Computed values

At the HISS level, an Se-for-N substitution at a dangling-bond N back-bonded to two Si, near the Si3N4/GaN interface on the polar faces (Si3N4/GaN interface #2 (N-polar, (000-1)), 2.5 Å on the amorphous Si3N4 side) (remark: one site in one model; shallow levels aren't counted) shows a most stable defect charge state with the Fermi energy at the valence-band maximum of GaN of 2 e and a stable charge q at the GaN conduction-band edge Fermi level position of 0.00 e.
At the DFT (r2SCAN) level, a single aluminum vacancy near the interface of fully strained Al0.5Ga0.5N on (0001)-oriented GaN (interface 1 (Ga-polar (0001) GaN vs Al0.5Ga0.5N), 1.6 Å into Al0.5Ga0.5N, 4 N nearest neighbours) (remark: one site in one model; shallow levels aren't counted; the defect moves or rebonds away from this site) shows a most stable defect charge state with the Fermi energy at the valence-band maximum of GaN of 3 e and a stable charge q at the GaN conduction-band edge Fermi level position of -3 e.
According to HISS, HfO2/GaN(0001) interface with a nearby nitrogen vacancy (1.5 Å deep in GaN, interface 1, Ga-face (0001) GaN/HfO2) (remark: one site in one model; shallow levels aren't counted; the defect moves or rebonds away from this site; includes a wider rearrangement of the stack) has a most stable defect charge state with the Fermi energy at the valence-band maximum of GaN of 3 e and a stable charge q at the GaN conduction-band edge Fermi level position of 1 e.
At the HISS level, an N vacancy with added H near the Al2O3/GaN(0001) interface (1.5 Å deep in GaN, interface 1, Ga-face (0001) GaN/Al2O3) (remark: one site in one model; shallow levels aren't counted; the passivant doesn't stay bonded at the defect; includes a wider rearrangement of the stack; its depth differs with its charge) shows a most stable defect charge state with the Fermi energy at the valence-band maximum of GaN of 4 e and a stable charge q at the GaN conduction-band edge Fermi level position of 0.00 e.
At the DFT (r2SCAN) level, an interfacial N dangling bond backed by three Ga, with F added, in SiO2 on the polar faces of GaN (1.1 Å deep in GaN, interface 2, N-face (000-1) GaN/SiO2) (remark: one site in one model; shallow levels aren't counted; a lower structure may be missing; the passivant doesn't stay bonded at the defect; the defect moves or rebonds away from this site) shows a most stable defect charge state with the Fermi energy at the valence-band maximum of GaN of 0.00 e and a stable charge q at the GaN conduction-band edge Fermi level position of -2 e.
According to TASK, interstitial H near the interface of Al2SiO5 on GaN(0001) (1.8 Å into the GaN from interface 1, the Ga face, (0001), of GaN against Al2SiO5, bonded to 1 N at charge +1, bonded to 1 Ga at charge -1) (remark: one site in one model; shallow levels aren't counted; its depth differs with its charge) has a most stable defect charge state with the Fermi energy at the valence-band maximum of GaN of 1 e and a stable charge q at the GaN conduction-band edge Fermi level position of -1 e.